First-principles data

Task: estimate the HSE06@PBE result for GeSi₂N₄ in P2₁/m.
Answer: calculated direct gap Eg,dir 5.154 eV

Task: estimate the PET-OMAD-S (machine-learned potential) result for Al substituting for Ge in Pt2GeSi in Pmn21 (1 in 8).
Answer: ΔE_sub -1.02 eV

Task: estimate the DFT (PBEsol) result for Pt₆CoPdSi₈ in Pm.
Answer: V/N 14.4 A^3/atom

Task: estimate the PET-OMAD-S (machine-learned potential) result for MgZn₂S₂Se in P3m1.
Answer: ΔEf -0.92 eV atom⁻¹

Q: What does DFT (PBE) give for a (112̄0)-oriented ZnO surface (8.2 Å thick film)?
A: The surface formation energy is 0.89 J m-2.

Task: estimate the r²SCAN+D3(BJ) result for MgCl₂ in Pmma.
Answer: electron effective mass 0.39 mₑ

Task: estimate the DFT (PBE) result for a substitutional phosphorus impurity at the tellurium site (PTe) in a sheet of HfTe₂ (substituted fraction x = 1/24).
Answer: calculated HOMO-LUMO gap 0.000 eV

Task: estimate the PW91 result for CdInAlO₄ in Imma.
Answer: calculated largest energy gap near the Fermi level 1.527 eV and calculated HOMO-LUMO gap 1.527 eV

Task: estimate the DFT (r2SCAN) result for a neutral germanium monovacancy (VGe) in GeSiO₄ in P2/c (24-site supercell).
Answer: M_tot per cell 4 μ_B and maximum local spin moment 0.529 μ_B

Task: estimate the DFT (r2SCAN) result for a neutral Ta vacancy in ZrTaC2 in R-3m (28-atom cell).
Answer: density of states N(E) averaged over approximately EF ± 0.4 eV 0.221 states/eV per atom

Task: estimate the DFT (PBEsol) result for NbSnS₂ in P6₃/mmc.
Answer: unit-cell edge length a 3.297 Å and unit cell dimension c 17.32 Å
Measurements on NbSnS2 (P63/mmc) find a = 3.324, c = 17.37 Å (hexagonal, Sn-intercalated NbS2).

Task: estimate the SevenNet-0 (machine-learned potential) result for CoNi₂Si₆ in Immm.
Answer: ΔEf -0.42 eV atom⁻¹

Task: estimate the DFT (PBEsol) result for a (1 0 0)-oriented BaMgGe surface in P4/nmm (6.9 Å thick film).
Answer: density of states N(E) averaged over approximately EF ± 0.2 eV 0.521 states/eV per atom

Task: estimate the DFT (PBEsol) result for a neutral nitrogen interstitial defect (Nᵢ) in TiIrO₄ in Cmmm (24-site supercell).
Answer: density of states N(E) averaged over approximately EF ± 0.4 eV 0.334 states/eV per atom

Task: estimate the DFT (PBE) result for AuGaAl in F4̄3m.
Answer: elastic stiffness c44 36.23 GPa, Voigt-Reuss-Hill Poisson ratio ν_VRH 0.365, longitudinal sound speed in the polycrystalline material 3.802 km s⁻¹, polycrystalline transverse sound velocity 1.752 km s⁻¹ and ΘD (elastic) 220.0 K

Task: estimate the DFT (r2SCAN) result for a nanosheet of WSSe (remark: doubtful).
Answer: electron affinity 3.28 eV